Simulation summary

Co (Fm-3m), (111) surface, 14.0 Å film | TM | work function Φ 5.2 eV; vs measured: Co (fcc, Fm-3m): work function = 5 eV
HgAs2(11-20) slab (#164), film thickness 5.5 Å | DFT (PBEsol) | work function Φ 4.3 eV
SrPdSi3 (I4mm), (100) surface, 6.4 Å film | optPBE-vdW | work function Φ 4.0 eV
Zn3Sr(100) slab (#12), film thickness 6.1 Å | DFT (r2SCAN) | work function Φ 2.6 eV
Pd2NbZr3, thin film exposing the (110) face, ~10 Å thick ({110} of the parent cubic lattice), outermost Pd replaced by Pt | HISS | work function Φ 4.0 eV
FeCo2(101) slab (#140), film thickness 5.1 Å | TASK | work function Φ 3.9 eV
PdPS(001) slab (#198), film thickness 5.8 Å | rMS-RPBEl | work function Φ 5.0 eV
Mo2WSe4Te2, point defect As_{Se} (site 2 of 4) in a sheet, on 1 of 12 sublattice sites | hybrid DFT (HSE06) (remark: doubtful) | work function Φ 5.8 eV
AlCuMg2, thin film exposing the (0001) face, ca. 13 Å thick, in the ordered crystal's own setting | vdW-DF3-opt2 | work function Φ 3.1 eV
ScZr2Co, (100) film, about 9 Å thick (on the ordered crystal's own axes), with Fe for the outermost Co | hybrid DFT (HSE06) (remark: doubtful) | work function Φ 3.2 eV
L12 AgPt3(311) slab (#221), film thickness 5.9 Å | optB88-vdW | work function Φ 5.1 eV
FeTa(110) slab (#221), film thickness 6.4 Å | DFT (r2SCAN) (remark: doubtful) | work function Φ 4.5 eV